Computed values

According to r²SCAN, orthorhombic TaMnAl (#74) has a magnetic moment per atom of 0.00 μB/atom.
According to r²SCAN, TlUO3 (Pm-3m) has a magnetic moment per atom of 0.00 μB/atom.
At the r²SCAN level, cubic ZnMn2S4 (#227) shows a magnetic moment per atom of 1.14 μB/atom.
According to r²SCAN, cubic Cr3RhN (#221) has a magnetic moment per atom of 0.00 μB/atom.
At the r²SCAN level, Mn2Al (I4/mmm) shows a magnetic moment per atom of 0.00 μB/atom.
According to r²SCAN, hexagonal KLiBeH4 (#173) has a magnetic moment per atom of 0.00 μB/atom.
According to r²SCAN+rVV10, tetragonal MgGa2Te4 (#82) has a magnetic moment per atom of 0.00 μB/atom.
At the r²SCAN+U level, monoclinic Na2LiMg(CO3)(PO4) (#11) shows a magnetic moment per atom of 0.00 μB/atom.
According to r²SCAN, kotulskite (PdTe) (P63/mmc) has a magnetic moment per atom of 0.00 μB/atom.
According to r²SCAN+rVV10, Cs2Te5 (Cmcm) has a magnetic moment per atom of 0.00 μB/atom.
According to r²SCAN+U, VB2O4 (Pbcn) has a magnetic moment per atom of 0.00 μB/atom.
At the r²SCAN level, tetragonal Tl2HgSnS4 (#121) shows a magnetic moment per atom of 0.00 μB/atom.
At the r²SCAN+rVV10 level, K2LiSb (Cmcm) shows a magnetic moment per atom of 0.00 μB/atom.
According to r²SCAN, rhombohedral PbMgO3 (#148) has a magnetic moment per atom of 0.00 μB/atom.
At the LAK level, chalcopyrite zinc silicon phosphide (#122) shows a magnetic moment per atom of 0.00 μB/atom.
According to r²SCAN, monoclinic Zr2Ti2C3 (#12) has a magnetic moment per atom of 0.00 μB/atom.
At the r²SCAN+rVV10 level, tetradymite-type Sb2Te2Se shows a magnetic moment per atom of 0.00 μB/atom.
According to r²SCAN, triclinic Ba2B10O17 (#2) has a magnetic moment per atom of 0.00 μB/atom.
At the r²SCAN+rVV10 level, magnesium aluminum oxide spinel (#227) shows a magnetic moment per atom of 0.00 μB/atom.
At the r²SCAN level, hexagonal vanadium disilicide (remark: the magnetic order is undecided) shows a magnetic moment per atom of 0.07 μB/atom.
At the r²SCAN level, cubic SrCaGe (#216) shows a magnetic moment per atom of 0.00 μB/atom.
According to r²SCAN, cubic PtAg3 (#221) has a magnetic moment per atom of 0.00 μB/atom.
At the r²SCAN level, NdFe2Al (Pmma) (remark: 4f moments left out; the magnetic order is undecided) shows a magnetic moment per atom of 1.04 μB/atom.
According to r²SCAN, orthorhombic K2PbCl4 (potassium tetrachloroplumbate(II)) (#55) has a magnetic moment per atom of 0.00 μB/atom.
At the r²SCAN level, orthorhombic SrCa2O3 (#71) shows a magnetic moment per atom of 0.00 μB/atom.
According to r²SCAN, tetragonal TiRu5Si4 (#123) has a magnetic moment per atom of 0.00 μB/atom.
At the r²SCAN level, monoclinic HfNi2B2 (#15) shows a magnetic moment per atom of 0.00 μB/atom.
At the r²SCAN level, trigonal GdAuTe2 (#156) shows a magnetic moment per atom of 0.00 μB/atom.
At the r²SCANh level, cubic Cs2PdH6 (#225) shows a magnetic moment per atom of 0.00 μB/atom.
At the r²SCAN+U level, NiTiTeO6 (R3) (remark: the magnetic order is undecided) shows a magnetic moment per atom of 0.00 μB/atom.
At the r²SCAN+rVV10 level, orthorhombic PrCoGe2 (#63) (remark: 4f moments left out) shows a magnetic moment per atom of 0.00 μB/atom.
According to r²SCAN, tetragonal Li6Si2O7 (lithium pyrosilicate) (#113) has a magnetic moment per atom of 0.00 μB/atom.